[r²SCAN] tetragonal TaCrP (P4/nmm): average Bader volume of Ta = 14.0 Å3, average Bader volume of Cr = 9.8 Å3, average Bader volume of P = 16.6 Å3
[r²SCAN+rVV10] orthorhombic La2SnSb (Cmcm): average Bader volume of La = 25.5 Å3, average Bader volume of Sn = 38.3 Å3, average Bader volume of Sb = 44.8 Å3
[r²SCAN] monoclinic Sc2Co2Sn (C2/c): average Bader volume of Sc = 11.6 Å3, average Bader volume of Co = 19.0 Å3, average Bader volume of Sn = 25.3 Å3
[r²SCAN] orthorhombic Ti2Ir5Si (Pbam): average Bader volume of Ti = 8.2 Å3, average Bader volume of Ir = 17.3 Å3, average Bader volume of Si = 9.2 Å3
[r²SCAN] monoclinic La8RuSn2 (C2/m): average Bader volume of La = 28.8 Å3, average Bader volume of Ru = 31.7 Å3, average Bader volume of Sn = 42.0 Å3
[r²SCAN+rVV10] meyerhofferite (CaB3O3(OH)5·H2O): average Bader volume of Ca = 11.4 Å3, average Bader volume of H = 1.9 Å3, average Bader volume of B = 1.3 Å3, average Bader volume of O = 15.4 Å3
[r²SCAN+rVV10] monoclinic K2NpSnS4 (P2/m): average Bader volume of K = 21.1 Å3, average Bader volume of Np = 19.7 Å3, average Bader volume of Sn = 22.6 Å3, average Bader volume of S = 32.0 Å3
[r²SCAN] hexagonal Y3Cu11Si4 (P63/mmc): average Bader volume of Y = 14.2 Å3, average Bader volume of Cu = 13.6 Å3, average Bader volume of Si = 16.8 Å3
[r²SCAN] tetragonal Hf15In4Al (P4/mmm): average Bader volume of Hf = 19.9 Å3, average Bader volume of In = 26.1 Å3, average Bader volume of Al = 21.6 Å3
[r²SCAN] trigonal YRhPt2Ge2 (P-3m1): average Bader volume of Y = 14.8 Å3, average Bader volume of Rh = 15.6 Å3, average Bader volume of Pt = 22.4 Å3, average Bader volume of Ge = 14.4 Å3
[r²SCAN+rVV10] K2P3 (Fmmm): average Bader volume of K = 22.2 Å3, average Bader volume of P = 31.8 Å3
[r²SCAN] orthorhombic CoNi2Pt6 (Fmmm): average Bader volume of Co = 9.5 Å3, average Bader volume of Ni = 9.8 Å3, average Bader volume of Pt = 16.1 Å3